Computed values

At the r²SCANh level, rhombohedral La$_6$IrO$_{12}$ (space group R$\bar{3}$) (under uniaxial strain of +2.4% in the [0001] direction) shows a net magnetic moment of 0.16 μB per atom.

According to LDA, tetragonal ordered NaCl$_{0.5}$I$_{0.5}$ (space group I$\bar{4}$2d) (remark: doubtful: it includes the strain energy of another functional's geometry) has a formation energy of -1.63 eV per atom.

According to PET-OMat-S (machine-learned potential), hexagonal LaNiCuSi (space group P6$_3$mc) has a shear modulus (Hill average) of 35.49 GPa, a Young's modulus (Hill average) of 94.62 GPa, an elastic constant C11 of 174.2 GPa, an elastic constant C12 of 75.01 GPa, an elastic constant C13 of 58.53 GPa and an elastic constant C33 of 130.7 GPa.

According to LDA, hexagonal BaAs (space group P$\bar{6}$m2) has a lowest optical phonon at the zone centre (negative if imaginary) of 83.62 cm⁻¹.